Computed values

Q: What does r2SCAN+rVV10 give for the reaction O-H* + O-Mg(C5H5)* → (O)2Mg* + CpH (later ligand exchange; following O-H* + MgCp2 → O-Mg(C5H5)* + CpH; the grafted Mg is bonded to two O and one OH of the surface) on hydroxylated HfO2(001) of the monoclinic phase, with 7.6 bridging OH groups per nm² (1.06 nm² surface cell)?
A: The ε_HOMO of the starting slab relative to the vacuum level is -5.82 eV, the vacuum-aligned lowest empty level of the slab before the surface reaction is -2.57 eV, the μz(TS) − μz(initial surface) per cell with z pointing out of the surface is 0.52 e Å and the q_Hirshfeld(reacting O) at the TS is -0.42 e.